First-principles data

With r2SCAN, we obtain for the (100) surface of RbK2OsO4 (I-4m2) (6.3 Å film) a magnetic moment per atom of 0.12 μ_B/atom. With PBEsol, we obtain for V2Sn3Te10 (C2/m) a magnetic moment per atom of 0.10 μ_B/atom. With r2SCAN, we obtain for the (11-20) surface plane of trigonal TlMnAsI6 (No. 149) (7.3 Å thick film) a magnetic moment per atom of 0.56 μ_B/atom. With r2SCAN+rVV10, we obtain for Co2Al3 (R-3m) a magnetic moment per atom of 0.38 μ_B/atom.